Calculations on Hf2GeN (P63/mmc, hexagonal) with DFT (PBEsol) yield a G-modulus of 91 GPa and an E-modulus of 235 GPa.